K2Hg3Ge2S8 (C2), electrons
functional: HSE06 + SOC
Seebeck coefficient at 300 K and a carrier concentration of 1e+18 cm⁻³: -378 μV/K
Seebeck coefficient at 300 K and a carrier concentration of 1e+19 cm⁻³: -190 μV/K
Seebeck coefficient at 300 K and a carrier concentration of 1e+20 cm⁻³: -58 μV/K